Simulation summary

Compound & Symmetry & Case & Method & Remark & Result \\
\hline
orthorhombic Hf$_3$PO & Cmcm, orthorhombic & at the lattice parameters of Hf$_3$PN & DFT (r2SCAN) & - & average nearest-neighbor distance 2.335 angstrom; average O-site bond length (6 nearest neighbors) 2.298 angstrom \\
Hf$_4$ZrSe$_{10}$ & - & 2D form, ε$_{biax}$ = +3% in plane & DFT (r2SCAN) & - & average nearest-neighbor distance 2.701 angstrom; out-of-plane distance between the outermost atoms 3.010 angstrom; shortest Zr nearest-neighbour distance 2.723 angstrom; longest Zr–X distance (X = first-shell neighbor) 2.723 angstrom \\
cubic MgLa$_3$Ru & Pm$\bar{3}$m, cubic & under biaxial strain of +1% in the (001) plane, other dimensions fixed & DFT (r2SCAN) & - & average nearest-neighbor distance 3.009 angstrom; shortest Mg nearest-neighbour distance 3.930 angstrom; longest Mg–X distance (X = first-shell neighbor) 3.949 angstrom \\
AgIrCu2Al2 & Fmm2 & on the lattice of RuIrCu2Al2 & DFT (r2SCAN) & - & average nearest-neighbor distance 2.441 angstrom; average Ag-site bond length (13 nearest neighbors) 2.780 angstrom \\
rhombohedral Sr$_2$AgGa & R3m, rhombohedral & at the lattice parameters of Sr$_2$CuGa & DFT (r2SCAN) & - & average nearest-neighbor distance 2.914 angstrom; average Ag-site bond length (3 nearest neighbors) 2.528 angstrom \\
monoclinic Cd$_5$Hg$_2$STe$_6$ & Cm, monoclinic & under biaxial strain of +2.4% in the (001) plane, other dimensions fixed & hybrid DFT (HSE06) & - & average nearest-neighbor distance 2.802 angstrom; shortest Te nearest-neighbour distance 2.862 angstrom; longest Te–X distance (X = first-shell neighbor) 2.939 angstrom \\
Co2AgNi5 & P2 & +1.5% biaxial strain in the (001) plane, other dimensions held & DFT (r2SCAN) & - & average nearest-neighbor distance 2.476 angstrom; shortest Ag nearest-neighbour distance 2.565 angstrom; longest Ag–X distance (X = first-shell neighbor) 2.623 angstrom \\
LiCu2AgZrSe4 & P-42m & +3% shear strain between [001] and [100] & hybrid DFT (HSE06) & - & average nearest-neighbor distance 2.535 angstrom; shortest Ag nearest-neighbour distance 2.699 angstrom; longest Ag–X distance (X = first-shell neighbor) 2.709 angstrom \\
Ca2FeMoO6 & P4/mmm & on the lattice of Sr2FeMoO6 & DFT (r2SCAN) & doubtful & average nearest-neighbor distance 2.114 angstrom; average Ca-site bond length (12 nearest neighbors) 2.798 angstrom \\
Mg2HgS2Te & I-4m2 & on the lattice of Cd2HgS2Te & DFT (PBEsol) & - & average nearest-neighbor distance 2.576 angstrom; average Mg-site bond length (4 nearest neighbors) 2.650 angstrom \\
SnV2O6 & C2/c & on the lattice of SnNb2O6 & DFT (r2SCAN) & - & average nearest-neighbor distance 1.774 angstrom; average V-site bond length (6 nearest neighbors) 1.987 angstrom \\
monoclinic PtSnSe$_3$ & C2/m, monoclinic & at the lattice parameters of PdSnSe$_3$ & r2SCAN+rVV10 & - & average nearest-neighbor distance 2.489 angstrom; average Pt-site bond length (4 nearest neighbors) 2.465 angstrom \\